Within HSE, H4Pb2CuO4Br2 (#99) (in the unit cell of H4Pb2CuO4Cl2) is found to have a theoretical band-gap energy of 2.96 eV.
B4N2PAs (#8) was studied in r²SCAN, where its mean distance between the B site and its first-shell neighbors equals 1.759 angstrom.
Within LDA, U4ReOsAl6 (P-3m1) is found to have a DOS within ~0.4 eV of E_F of 1.707 states/eV per atom, a spin polarization near the Fermi level of 28.34 % and a largest on-site spin moment of 1.517 Bohr magnetons.
Within TPSS, Ba3CaHf2O8 (#164) (remark: doubtful) is found to have a direction-averaged hole mass m_h (harmonic mean) of 1.731 m₀.
C18H10Cl2O2S2 (#2) (at 1 gigapascals) was studied in rVV10 (remark: doubtful), where its average electron effective mass equals 4.82 m₀.
Within GGA-PBEsol, MnFeCo20Pt2 (#38) (remark: doubtful: the cells may be in different spin or electronic states, so their differences needn't come from the stated change) is found to have a ΔH_f of 0.04 eV per atom.
Within mBEEF, PuRhAl (P-62m) (remark: not the ground state) is found to have a DOS within ~0.2 eV of E_F of 2.442 states/eV per atom, a spin polarization near the Fermi level of 72.41 % and a largest on-site spin moment of 5.301 Bohr magnetons.
AgNaIn2S4 (I-42m) was studied in GGA-PBEsol, where its theoretical direct band gap equals 0.875 eV.
In experiments on Y2O3 (cubic, Mn2O3 type, Ia-3) at ambient pressure, the density is 5.01 g/cm³ (X-ray cell dimensions). Gd2S3-type Y2O3 (at 2.5 gigapascals) was studied in HSE, where its unit cell dimension a equals 5.927 angstrom, its unit-cell parameter b equals 3.292 angstrom, its lattice constant c equals 12.82 angstrom, its ρ equals 5.995 g/cc, its mean nearest-neighbour (NN) spacing equals 2.250 angstrom and its minimum first-shell coordination distance d_min of O equals 2.210 angstrom.
NpSe2 (#129) was studied in GGA-PBEsol, where its average volume per atom equals 21.6 A^3/atom.
Within r²SCAN, Hf3CdHg2Ga6 (#12) (at 12 gigapascals) is found to have a theoretical band-gap energy of 0.00 eV.
Ba4Sr3MgSn4 (#6) was studied in GW (G0W0 from r2SCAN), where its theoretical direct band gap equals 0.548 eV.